Simulation summary

| Formula | Space group | Case | Functional | Density of states within about 0.2 eV of the Fermi level [states/eV per atom] |
|---|---|---|---|---|
| Pd3Sb2 | Ibam | (010) surface, 16.3 Å film | HSE06 | 0.313 |
| MgIrGe | P4/nmm, tetragonal | (100)-oriented surface, 8.2 Å film | PBEsol | 0.470 |